DFT results

ZrN/1.8 nm HfO2/0.5 nm SiO2 gate stack (cap plane: 1 Y, O-plane vacancies: 3, contact-plane vacancies: 4) by PBEsol interface line-up with HSE06 oxide band edges => EWF 4.45 eV
SnCl4 [P21/c] by r2SCAN+rVV10 => formation energy per atom -1.1 eV atom⁻¹
Mg3O5Ti2 [P-3m1, No. 164] by r2SCAN => average volume per atom 9 Å³ per atom
copper Σ5(210) tilt boundary with hafnium as a segregated impurity by VASP (PBEsol) => ΔE_seg -1.03 eV per solute, embrittling potency -0.852 eV per solute, segregation energy of the most weakly bound solute -1.03 eV, grain boundary expansion 0.834 angstrom
tungsten(VI) sulfide(100) surface [P21/m, No. 11] by r2SCAN+rVV10 => specific surface energy 0.2 J/m²
GaP–GaAs alloy (45% GaAs) doped with Mg to 10^18 cm⁻³, grown at 1000 °C, anion share 0.77 and a hydrogen partial pressure of 10^−4 bar, with a post-growth anneal at 600 °C by our DFT code (r2SCAN) => common logarithm of the number of holes per cubic centimeter 17.92, log10 of the solid solubility limit in atoms/cm³ 19.64, chemical potential excess over saturation -0.698 eV
HfSSeTl [P3m1, No. 156] by r2SCAN+rVV10 => total magnetic moment per atom 0.0 μB per atom
beryllium telluride(110) surface [F-43m, No. 216], atoms: as cut by band alignment in G0W0 (on r2SCAN's bands) => G0W0 ionization potential 6.02 eV, depth of the G0W0 quasiparticle conduction band edge below the vacuum level 2.79 eV
Ca4P4Si [P-43n, No. 218], H_i defect by r2SCAN, against HSE06's band edges => E_C − E_D 0.36 eV, acceptor CTL w.r.t. VBM 1.57 eV, deepest defect level measured from the nearest band edge 0.36 eV
AlMg3P3 [P63mc, No. 186] by r2SCAN => average volume per atom 20 Å³ per atom
COs2SiY [Cmcm, No. 63] by r2SCAN => average volume per atom 15 Å³ per atom
BaAu [Pnma], (100) surface by PBE => specific surface energy 0.5 J/m²
CeTaC2 [C2/m] by r2SCAN => density 10.02 g/cc, energy above the convex hull of competing phases -7 meV per atom, cohesive energy of the solid 7.34 eV atom⁻¹, total density of states (TDOS) at E_F 0.57 per eV per atom
Pt(111) surface under −2% strain by RPBE => mean d-band energy -2.21 eV, minimum energy change for swapping with a second-layer atom 0.00 eV, signed deviation of OH from the scaling relation 0.21 eV
niobium monoarsenide(112) surface [I41md, No. 109] by r2SCAN => specific surface energy 1.9 J/m²
B2NNaO2(100) surface [Fmm2, No. 42] by r2SCAN+rVV10 => specific surface energy 0.1 J/m²
H2N–Si–O–Si(NH)–H dimers at +1.5% strain by r2SCAN ΔSCF with a full core hole => O 1s binding energy shift -0.58 eV, left-atom Si 2p core level shift 1.40 eV, right-atom Si 2p core level shift 1.52 eV
GeO2 grown in a hydrogen ambient (10^0 bar, 1300 °C, anion share 1) with Ga at a doping level of 10^18 cm⁻³ and given a post-growth anneal at 1300 °C by VASP (PBEsol with hybrid band edges) (remark: hydrogen from H2 or its compound with the anion, whichever gives it the lower chemical potential) => acceptor energy level 0.178 eV
cesium hexaiodohafnate [P-3m1, No. 164] by r2SCAN+rVV10 => formation energy per atom -1.4 eV atom⁻¹
excess hole in strained rutile-structured SnO2 (ε = +0.7%, 0%) by VASP (tuned hybrid, single points) => E_ST 0.279 eV, hopping barrier 0.360 eV, optical depth (E_opt) 1.80 eV
LaPt3(221) surface [Pm-3m, No. 221], alternative slab cut by PBE => specific surface energy 1.3 J/m²
AcCuSe2 [Cmc21, No. 36] by r2SCAN => density 7.39 g/cc, energy above the convex hull of competing phases 23 meV per atom, cohesive energy of the solid 4.66 eV atom⁻¹
BFN2Sr2 [Pnma, No. 62] by r2SCAN => total magnetic moment per atom 0.0 μB per atom
Br4Cs2F2Pd [I4/mmm, No. 139] by r2SCAN+rVV10 => theoretical electronic band gap 0.5 eV